DFT results

HSE06 ΔSCF on r2SCAN+rVV10 geometries run on fluorinated monoclinic HfO2(-111) surface (18.3 F/nm²), Hf atom (in HfI3; bonded to 3 I, and to 3 F of the surface) of reacted HfI4 (split into HfI3 (on F) and I (on Hf)), surface coverage 0.76 nm⁻² (remark: not checked against measurements; the surface is metastable, as it has a lower form; other products may be lower; less sure for a transition metal in a compound) finished: core-level Hf 4f7/2 binding-energy shift (relative to Hf bonded to 4 I in gaseous HfI4) = -0.17 eV